An Au dopant on a B site in h-boron nitride was studied in r²SCAN+rVV10 (remark: the spin is unsure), where its local moment on the Au atom (charge -1, in its PAW sphere) equals 0.20 μB.